At the r2SCAN+rVV10 level, the IOF3 (001) surface (P2_12_12_1, orthorhombic) (F termination above F and I, from the bulk band edges) shows an ionization potential (IP) of 8.98 eV.
At the hybrid DFT (HSE06) level, the BaCaCuO3 (11-1) surface (C2/m, monoclinic) (Ca termination above 2 O, from the bulk band edges) shows an ionization potential (IP) of 4.09 eV.